DFT results

1. monoclinic Al4 Ni1 Si2 Y2 [C2/m], Pd-for-Ni substitution, 1 in 4: HSE density of states within about 0.4 eV of the Fermi energy 0.272 states/eV per atom
2. Fe6AlGa [Amm2]: GGA-PBEsol D$_{calc}$ 7.730 g/cm^3, mean nearest-neighbour distance 2.470 angstrom, Ga–neighbour distance averaged over the 12 closest atoms 2.559 angstrom, Al–neighbour distance averaged over the 12 closest atoms 2.558 angstrom
3. trigonal Ag1 Al1 S2 [P3m1], W-for-Ag substitution, 1 in 9: DD-r2SCANH calculated maximum bandgap in the neighbourhood of the Fermi energy 1.292 eV, calculated E$_{LUMO}$ − E$_{HOMO}$ 1.292 eV, net spin magnetisation per cell 5 μB, largest on-site spin moment 2.582 μB; vs experimental value: undoped Ag1 Al1 S2 (chalcopyrite, I-42d): band gap 3.13 eV
4. monoclinic Pt1 Se4 Ta2 Te2 [C2/m]: rVV10 density of states within about 0.4 eV of the Fermi energy 0.199 states/eV per atom, alloy formation enthalpy from the C2/m parent compounds PtTa$_{2}$Se$_{6}$ and PtTa$_{2}$Te$_{6}$ -6.957 meV atom⁻¹
5. Al2O3 [C2/c], (110) surface, 9.3 Å film: MACE-MPA-0 (machine-learned potential) surface energy γ 1.2 J/m²; vs experimental value: Al2O3 (phase not stated): mean surface energy 0.905 J/m² (polycrystal)
6. Fe7 Ni3, slab model of the (100) surface, about 13 Å thick ({110} on the underlying cubic axes): PBEsol+DMFT largest screened d-shell local moment in the paramagnetic phase 2.606 μB, maximum equal-time d-shell moment 2.807 μB
7. tetragonal Hf1 Mg2 Pb1 [P4/mmm]: HISS density of states within about 0.4 eV of the Fermi energy 0.377 states/eV per atom
8. trigonal Ge1 O1 Se1 [P3$_{1}$]: HSE ΔH$_{f}$ -0.9 eV/atom
9. rhombohedral Co2 Fe2 Mn3(10-11) surface [R-3m], 10.5 Å film: GGA-PBEsol (remark: doubtful) surface energy γ 3.2 J/m²
10. rhombohedral ordered InTe$_{0.5}$S$_{0.5}$ [R3m]: TASK calculated smallest direct gap 1.418 eV
11. tetragonal Ag3 Al6 Ta1 Ti2 [I4mm], neutral antisite Ti on the Ta sublattice, 48-atom cell, from the pure elements: SOGGA (remark: doubtful: it includes the strain energy of another functional's geometry) E$_{form}$ -0.4 eV
12. Ga1 Ru1 Sr1, slab model of the (101) surface, about 8 Å thick (on the ordered crystal's own axes), with Sn for the outermost Ga: GGA-PBEsol work function 4.0 eV